{"compound": "tetragonal (P4mm) KNbO3(001) sandwiched between short-circuited Ag(001) electrodes", "system": "17 cation planes thick, ending in NbO2, fcc Ag strained to fit the film, abrupt single-domain model, polarity named as it started, at the interface that the polarization points away from", "method": "r2SCAN+rVV10", "remark": "not checked against measurements; the film lost most of its polarization as it relaxed", "areal density of contacts from the film's O to the electrode's Ag [per nm²]": 12.7, "shortest length of contacts from the film's O to the electrode's Ag [Å]": 2.48, "mean length of contacts from the film's O to the electrode's Ag [Å]": 2.48, "areal density of contacts from the film's Nb to the electrode's Ag [per nm²]": 25.4, "shortest length of contacts from the film's Nb to the electrode's Ag [Å]": 3.37, "mean length of contacts from the film's Nb to the electrode's Ag [Å]": 3.37}
{"compound": "tetragonal (P4mm) PbZr0.5Ti0.5O3(001) sandwiched between short-circuited Ag(001) electrodes", "system": "17 cation planes thick, ending in (Zr,Ti)O2, ordered alloy, fcc Ag strained to fit the film, abrupt single-domain model, at the interface that the polarization points away from", "method": "r2SCAN+rVV10", "remark": "not checked against measurements", "areal density of contacts from the film's O to the electrode's Ag [per nm²]": 12.6, "shortest length of contacts from the film's O to the electrode's Ag [Å]": 2.23, "mean length of contacts from the film's O to the electrode's Ag [Å]": 2.23, "areal density of contacts from the film's Zr to the electrode's Ag [per nm²]": 12.6, "shortest length of contacts from the film's Zr to the electrode's Ag [Å]": 3.23, "mean length of contacts from the film's Zr to the electrode's Ag [Å]": 3.23}
{"compound": "a shorted capacitor of polar (Pca21) ZrO2 (001) between Ag(111) electrodes", "system": "8 cation planes thick, fcc Ag strained to fit the film, abrupt single-domain model, polarization counted from cubic fluorite, at the interface that the polarization points away from", "method": "r2SCAN+rVV10", "remark": "not checked against measurements; the electrode is strained by up to 5.3%; the film reconstructed here", "areal density of contacts from the film's O to the electrode's Ag [per nm²]": 8.8, "shortest length of contacts from the film's O to the electrode's Ag [Å]": 2.21, "mean length of contacts from the film's O to the electrode's Ag [Å]": 2.33, "areal density of contacts from the film's Zr to the electrode's Ag [per nm²]": 15.0, "shortest length of contacts from the film's Zr to the electrode's Ag [Å]": 3.24, "mean length of contacts from the film's Zr to the electrode's Ag [Å]": 3.59}
{"compound": "tetragonal (P4mm) BaTiO3(001) sandwiched between short-circuited Ag(001) electrodes", "system": "16 cation planes thick, ending in TiO2 below and BaO above, fcc Ag strained to fit the film, abrupt single-domain model, polarized toward the top interface, reached by spontaneous reversal from the opposite polarity, at the interface that the polarization points away from", "method": "r2SCAN+rVV10", "remark": "not checked against measurements", "areal density of contacts from the film's O to the electrode's Ag [per nm²]": 12.7, "shortest length of contacts from the film's O to the electrode's Ag [Å]": 2.33, "mean length of contacts from the film's O to the electrode's Ag [Å]": 2.33, "areal density of contacts from the film's Ti to the electrode's Ag [per nm²]": 25.4, "shortest length of contacts from the film's Ti to the electrode's Ag [Å]": 3.19, "mean length of contacts from the film's Ti to the electrode's Ag [Å]": 3.19}